Calculated properties

r²SCAN+D3(BJ) gives an ultrathin sheet of Se4SnV in C2/m (1-layer slab) a density of states within about 0.2 eV of the Fermi level of 0.329 states/eV per atom, a spin polarisation near the Fermi level of 68.48 % and a largest spin moment on one atom of 1.364 μB. DFT (PBEsol) gives a (001)-oriented surface of AuMg8Rh2 in C2/m (t_film = 18.5 Å) a density of states within about 0.2 eV of the Fermi level of 0.441 states/eV per atom. DFT (PBEsol) predicts that Ru2Co3 in Immm has a density of states within about 0.2 eV of the Fermi level of 1.305 states/eV per atom, a spin polarisation near the Fermi level of -28.85 %, a shear modulus (Hill average) of 136.4 GPa, a Young's modulus (Hill average) of 347.6 GPa, a largest spin moment on one atom of 1.471 μB and a Poisson's ratio (Hill average) of 0.274. r²SCAN+rVV10 gives a (100)-oriented surface of CrIr in Cmmm (t_film = 11.4 Å) (remark: doubtful: the run may have ended in a false, metastable or unconverged electronic or spin state) a density of states within about 0.2 eV of the Fermi level of 0.979 states/eV per atom, a spin polarisation near the Fermi level of 38.90 % and a largest spin moment on one atom of 3.781 μB. DFT-LDA gives a (100)-oriented surface of LaRuSn3 in I4mm (t_film = 7.1 Å) a density of states within about 0.2 eV of the Fermi level of 0.773 states/eV per atom. rev-vdW-DF2 gives an ultrathin sheet of MoReSe4 in Cm (2L) (remark: doubtful: the average over energy may be far from the value at the Fermi level itself, and can even change the other way) a density of states within about 0.2 eV of the Fermi level of 0.448 states/eV per atom. DFT (PBEsol) predicts that a (001)-oriented surface of In6Ti5 in Immm (t_film = 19.8 Å) has a density of states within about 0.2 eV of the Fermi level of 0.991 states/eV per atom. DFT-LDA gives GaHf2Zn2 in Cmmm a density of states within about 0.2 eV of the Fermi level of 0.470 states/eV per atom.